Computed values

At the MS-B86bl level, a substitutional Hf impurity at the Sc site in orthorhombic intermetallic MgScRhIn₃ (No. 51) (sublattice concentration 1/4) (remark: doubtful: it includes the strain energy of another functional's geometry) shows an energy of substitution of 1.20 eV.